VFeCoIr (#47)
functional: r2SCAN
absorption of a small sphere in water (400 to 700 nm): 7.3 μm²/μm³
absorption of a small sphere in water (700 to 1350 nm): 3.0 μm²/μm³

SrIn₃ (#194)
functional: r2SCAN
absorption of a small sphere in water (400 to 700 nm): 16 μm²/μm³
absorption of a small sphere in water (700 to 1350 nm): 3.4 μm²/μm³

Ti4Ni2N (Fd-3m)
functional: r2SCAN
absorption of a small sphere in water (400 to 700 nm): 9.5 μm²/μm³
absorption of a small sphere in water (700 to 1350 nm): 5.4 μm²/μm³

CaIrGa₃Al (#51)
functional: r2SCAN
absorption of a small sphere in water (400 to 700 nm): 9.6 μm²/μm³
absorption of a small sphere in water (700 to 1350 nm): 4.8 μm²/μm³

La₂Ga₃Ge (#25)
functional: r2SCAN
absorption of a small sphere in water (400 to 700 nm): 14 μm²/μm³
absorption of a small sphere in water (700 to 1350 nm): 3.6 μm²/μm³

Mg₂AuGe (#59)
functional: r2SCAN
absorption of a small sphere in water (400 to 700 nm): 14 μm²/μm³
absorption of a small sphere in water (700 to 1350 nm): 2.0 μm²/μm³

Ba₂GaBi₅ (#107)
functional: r²SCAN+rVV10
absorption of a small sphere in water (400 to 700 nm): 13 μm²/μm³
absorption of a small sphere in water (700 to 1350 nm): 4.6 μm²/μm³

La₆BiP₂Se₃ (#12)
functional: r²SCAN+rVV10
absorption of a small sphere in water (400 to 700 nm): 9.8 μm²/μm³
absorption of a small sphere in water (700 to 1350 nm): 19 μm²/μm³

Ta3WMn2 (P4/mmm)
functional: r2SCAN
absorption of a small sphere in water (400 to 700 nm): 9.0 μm²/μm³
absorption of a small sphere in water (700 to 1350 nm): 3.8 μm²/μm³

PdInGa₅ (#123)
functional: r2SCAN
absorption of a small sphere in water (400 to 700 nm): 5.6 μm²/μm³
absorption of a small sphere in water (700 to 1350 nm): 1.3 μm²/μm³

Pd₂ZrIn (#225)
functional: r2SCAN
absorption of a small sphere in water (400 to 700 nm): 15 μm²/μm³
absorption of a small sphere in water (700 to 1350 nm): 8.9 μm²/μm³

Zr₂Zn (#140)
functional: r2SCAN
absorption of a small sphere in water (400 to 700 nm): 15 μm²/μm³
absorption of a small sphere in water (700 to 1350 nm): 3.8 μm²/μm³